First-principles data

Crystal; Symmetry; Case; Method; Remark; Result
cubic cobalt hexafluorozirconate; -; biaxially strained by +2% in the (110) plane; DFT-r2SCAN; doubtful: the cells may differ in a second way, such as a distortion that only some of them made, so their differences needn't come from the stated change; minimum first-shell distance around Zr 2.007 angstrom
Cl8HfZr; P2, No. 3; -; PBE+D3(BJ); -; "minimum first-shell distance around Zr 2.323 angstrom; distance from Zr to its farthest first-shell neighbor 2.679 angstrom"
C4Hf3NZr2; Cm, No. 8; -; DFT-PBEsol; -; "minimum first-shell distance around Zr 2.299 angstrom; distance from Zr to its farthest first-shell neighbor 2.332 angstrom"
Ti2ZrMoSi4; Pm; -; DFT-PBE; -; "minimum first-shell distance around Zr 2.616 angstrom; distance from Zr to its farthest first-shell neighbor 2.851 angstrom"
HfN2Zr; C2/m, No. 12; -; DFT-PBE; -; "minimum first-shell distance around Zr 2.293 angstrom; distance from Zr to its farthest first-shell neighbor 2.313 angstrom"
HZO; Pc, No. 7; -; DFT-PBE; -; "minimum first-shell distance around Zr 2.055 angstrom; distance from Zr to its farthest first-shell neighbor 2.286 angstrom"
Zr2As3PS12; Pm; -; DFT-PBE; -; "minimum first-shell distance around Zr 2.590 angstrom; distance from Zr to its farthest first-shell neighbor 2.924 angstrom"